* monoclinic SnGe₅Si₈ (space group Cm, monoclinic), neutral Ge vacancy (next to 1 Ge, 1 Si and 2 Sn), 42-atom supercell: DFT (PBEsol) (remark: doubtful) total magnetic moment per cell 0.168 μB, maximum spin magnetic moment on a single atom 0.028 μB
* trigonal HfPtS₂Se₂ (space group P-3m1, trigonal), Sb incorporated on the Se sublattice, substitution level 1/8: r2SCAN+rVV10 total magnetic moment per cell 1 μB, maximum spin magnetic moment on a single atom 0.281 μB
* KNa2YCl6 (space group R3), neutral Cl vacancy (site 1 of 2), 30-atom cell: DFT-LDA total magnetic moment per cell 1 μB, maximum spin magnetic moment on a single atom 0.222 μB
* β-Si3N4 (space group P63/m), Li substituting for Si, 1 in 18: HLE16 total magnetic moment per cell 3.001 μB, maximum spin magnetic moment on a single atom 0.648 μB